Simulation summary

Calculations on C11H12N4O (P-1) with r2SCAN+rVV10 yield a mean Bader basin volume (C) of 9.5 Å³, a mean Bader basin volume (H) of 5.7 Å³, a mean Bader basin volume (O) of 17.4 Å³ and a mean Bader basin volume (N) of 14.1 Å³.